Calculations on ordered Na<sub>0.5</sub>Li<sub>0.5</sub>CrF<sub>4</sub> in Immm, #71 with DFT-PBEsol yield a G<sub>VRH</sub> of 25.05 GPa, an aggregate Young's modulus Y (VRH) of 63.97 GPa, a highest zone-center phonon frequency of the computed cell of 565.1 1/cm, a maximum site-projected spin moment of 2.315 μB and a mixing energy relative to LiCrF<sub>4</sub> and NaCrF<sub>4</sub> in the P2/m structure of 9.406 meV/atom. With PET-OMat-S (machine-learned potential), we obtain for ordered NiGe<sub>0.5</sub>Si<sub>0.5</sub> in Pmn2<sub>1</sub>, #31 a G<sub>VRH</sub> of 57.02 GPa and an aggregate Young's modulus Y (VRH) of 151.7 GPa. With SevenNet-0+D3(BJ) (machine-learned potential), we obtain for ordered H<sub>2</sub>Mg<sub>0.5</sub>Cd<sub>0.5</sub>O<sub>2</sub> in C2/m, #12 a G<sub>VRH</sub> of 24.88 GPa, an aggregate Young's modulus Y (VRH) of 64.73 GPa, a highest zone-center phonon frequency of the computed cell of 3772 1/cm, a mixing energy relative to H<sub>2</sub>CdO<sub>2</sub> and H<sub>2</sub>MgO<sub>2</sub> in the P-3m1 structure of 8.185 meV/atom and an isotropic Poisson ratio (VRH) of 0.301. With PET-MAD-S 1.6 (machine-learned potential), we obtain for ordered Ga<sub>0.5</sub>Al<sub>0.5</sub>Sb<sub>0.5</sub>As<sub>0.5</sub> in I2<sub>1</sub>2<sub>1</sub>2<sub>1</sub>, #24 a G<sub>VRH</sub> of 33.86 GPa, an aggregate Young's modulus Y (VRH) of 85.03 GPa, a highest zone-center phonon frequency of the computed cell of 350.6 1/cm and a mixing energy relative to GaAlAs<sub>2</sub> and GaAlSb<sub>2</sub> in the P-4m2 structure of 18.27 meV/atom.